Simulation summary

According to r2SCAN with HSE06 band edges, crystalline WC on amorphous ZrO2 (remark: a learned potential made the glass; doubtful) has a φBp of 3.866 eV.

According to r2SCAN with hybrid band edges, an amorphous Nd₀.₇Al₀.₃O₁.₅/GaN stack (remark: a learned potential made the glass; 4f levels left out) has a valence band discontinuity (barrier for holes) of 0.905 eV.